Calculated properties

We ran r2SCAN+rVV10 on diindium pentatelluride(I) [Cc, #9] and found that its net magnetic moment μ is 0.00 Bohr magnetons per atom. When monoclinic W2Na3O7 [P21/c, #14] is calculated with r2SCAN+rVV10, the net magnetic moment μ is 0.00 Bohr magnetons per atom. When Gd2MnAl3 [P63/mmc] is calculated with DFT-r2SCAN, the net magnetic moment μ is 1.99 Bohr magnetons per atom. When trigonal Al2ScC2 [P-3m1, #164] is calculated with r2SCAN+D4, the net magnetic moment μ is 0.00 Bohr magnetons per atom. When trigonal Co5TiHf4MgSb5Te [P3m1, #156] is calculated with DFT-r2SCAN, the net magnetic moment μ is 0.00 Bohr magnetons per atom. When orthorhombic Rb2As3 [Fddd, #70] is calculated with DFT-HSE06, the net magnetic moment μ is 0.00 Bohr magnetons per atom. When orthorhombic Al2NiZr [Cmcm, #63] is calculated with r2SCAN+rVV10, the net magnetic moment μ is 0.00 Bohr magnetons per atom. We ran r2SCAN+U on scheelite-type lead(II) molybdate and found that its net magnetic moment μ is 0.00 Bohr magnetons per atom. We ran DFT-r2SCAN on L12 MnPd3 [Pm-3m] (remark: the magnetic order is undecided) and found that its net magnetic moment μ is 0.00 Bohr magnetons per atom. We ran DFT-HSE06 on tetragonal B4AsP3 [I-42m, #121] and found that its net magnetic moment μ is 0.00 Bohr magnetons per atom. When YAg3Se3 [R-3] is calculated with HSEsol, the net magnetic moment μ is 0.00 Bohr magnetons per atom. We ran r2SCAN+rVV10 on tetragonal CdMgTe2 [P-4m2, #115] and found that its net magnetic moment μ is 0.00 Bohr magnetons per atom. When cubic AlBe3Rh4 [Im-3m, #229] is calculated with DFT-r2SCAN, the net magnetic moment μ is 0.00 Bohr magnetons per atom. When tetragonal Sn2Nb2ZrSc2H8 [P4/mmm, #123] is calculated with DFT-r2SCAN, the net magnetic moment μ is 0.00 Bohr magnetons per atom. When triclinic BeSi3H6 [P-1, #2] is calculated with DFT-r2SCAN, the net magnetic moment μ is 0.00 Bohr magnetons per atom. When monoclinic NaK2AsSeS3 [Cm, #8] is calculated with DFT-r2SCAN, the net magnetic moment μ is 0.00 Bohr magnetons per atom.